According to DFT (r2SCAN), CaNpO2Br (P2_1/m, No. 11) has a sizes of spin moments (with spin-orbit coupling, Np) of 3.00 μB. At the DFT (r2SCAN) level, TiMo5 (Cmmm, No. 65) shows a nearest neighbours (Mo–Mo) of 2.69 Å and a nearest neighbours (Ti–Mo) of 2.73 Å. At the r2SCAN+U+rVV10 level, TlZnCrCl6 (P312, No. 149) shows a mean Bader basin volume (Tl) of 32.9 Å³, a mean Bader basin volume (Zn) of 10.2 Å³, a mean Bader basin volume (Cr) of 9.1 Å³ and a mean Bader basin volume (Cl) of 29.0 Å³. According to DFT (r2SCAN), Mg3Au4Ga4 (Immm, No. 71) has a resistivity times mean free path along worst axis of 16.1 ×10⁻¹⁶ Ω m². At the r2SCAN+U level, FeTe3O7Br (P2_1/c, No. 14) shows a distance to the next valence band of its spin of 0.09 eV. According to DFT (r2SCAN), Ti2PdC (Cmcm, No. 63) has a formation energy of -0.8 eV/atom. At the DFT (r2SCAN) level, LaGdN2 (R-3m, No. 166) shows a hole mass (in the ab plane) of 0.46 m_e and a hole mass (along c) of 0.63 m_e. At the hybrid DFT (HSE06) level, KTlSn2Br6 (R3, No. 146) shows a calculated least direct gap of 3.25 eV, a calculated band gap with spin-orbit coupling of 2.99 eV and a calculated least direct gap with spin-orbit coupling of 2.99 eV.